DFT results

Calculations on Ca2SnBiO6 in R3 with MACE-MPA-0 (machine-learned potential) yield a stiffness matrix element C44 of 57.21 GPa, a ν_VRH of 0.300, an isotropic aggregate VP of 5.681 km s⁻¹, a polycrystalline shear wave velocity of 3.034 km s⁻¹ and a ΘD (elastic) of 414.8 K. Calculations on Ag5Al3 in P3m1 with PET-OMat-S (machine-learned potential) yield a stiffness matrix element C44 of 20.10 GPa, a ν_VRH of 0.379, an isotropic aggregate VP of 3.886 km s⁻¹, a polycrystalline shear wave velocity of 1.713 km s⁻¹ and a ΘD (elastic) of 222.8 K.